formula  space group  system  theory  elastic strain energy [meV atom⁻¹]  average in-plane stress (σxx + σyy)/2 (tensile > 0) [GPa]
InScO3  R32  +3% biaxial strain in the (0001) plane, other dimensions held  PBE  27.42  10.66
W3Nb2C2N3  P-6m2  +1% biaxial strain in the (0001) plane  MACE-MPA-0 (machine-learned potential)  3.702  5.493
epsilon-FeSi  -  +1% biaxial strain in the (111) plane  MACE-MPA-0 (machine-learned potential)  2.537  3.727
HgCd2S2Se  P3m1  +1.6% biaxial strain in the (0001) plane  optB86b-vdW  3.463  1.320